Computed values

Cd5S4Te [I-4m2]
functional: hybrid DFT (HSE06)
calculated band gap: 1.4 eV
measured: CdS0.8Te0.2 (alloy, wurtzite, P63mc): optical gap 2.0 eV (film, direct allowed transition, optical transmission)

cubic LaAlO3 [Pm-3m]
functional: LAK
calculated band gap: 4.1 eV
measured: LaAlO3 (perovskite, R-3c): band gap 5.6 eV

AgO4I [I-42m], +2% biaxial strain parallel to (001), zero out-of-plane strain
functional: HSE06+D3(BJ)
calculated band gap: 1.9 eV
measured: unstrained AgO4I (I41/a): band gap 1.69 eV (direct)

cubic perovskite PbMoO3
functional: rev-vdW-DF2
calculated band gap: 0.0 eV